First-principles data

Crystal & Symmetry & Method & Result \\
\hline
ScPbF7 & P-1, triclinic & DFT (r2SCAN) & mean voltage with Li down to 1.5 V 3.78 V; capacity for Li down to 1.5 V 278 mAh/g; change of volume with Li down to 1.5 V 13 % \\
tin(II) chloride phosphate & P-1, triclinic & r2SCAN+rVV10 & mean voltage with Li down to 1.5 V 2.52 V; capacity for Li down to 1.5 V 291 mAh/g; change of volume with Li down to 1.5 V 23 %; share of the capacity that fully reducing Sn could supply 100 % \\
Fe2P3O10Cl & C2 & DFT (r2SCAN) & mean voltage with Li down to 1.5 V 2.73 V; capacity for Li down to 1.5 V 569 mAh/g; change of volume with Li down to 1.5 V 3 %; share of the capacity that fully reducing Fe could supply 71 % \\
MnF4 & Cmce & r2SCAN+U & mean voltage with Li down to 1.5 V 3.32 V; capacity for Li down to 1.5 V 819 mAh/g; change of volume with Li down to 1.5 V 34 % \\
AlMnF7 & Imma, orthorhombic & DFT (r2SCAN) & mean voltage with Li down to 1.5 V 3.19 V; capacity for Li down to 1.5 V 499 mAh/g; change of volume with Li down to 1.5 V 14 % \\
Ca2Bi2P3O12Cl & P1, triclinic & r2SCAN+rVV10 & mean voltage with Li down to 1.5 V 2.68 V; capacity for Li down to 1.5 V 196 mAh/g; change of volume with Li down to 1.5 V 20 %; share of the capacity that fully reducing Bi could supply 100 % \\
lead tetrafluoride & I4/mmm, tetragonal & DFT (r2SCAN) & mean voltage with Li down to 1.5 V 3.77 V; capacity for Li down to 1.5 V 379 mAh/g; change of volume with Li down to 1.5 V 29 % \\
BiCaSiO4Cl & P2/c, monoclinic & r2SCAN+rVV10 & mean voltage with Li down to 1.5 V 2.26 V; capacity for Li down to 1.5 V 214 mAh/g; change of volume with Li down to 1.5 V 25 %; share of the capacity that fully reducing Bi could supply 100 % \\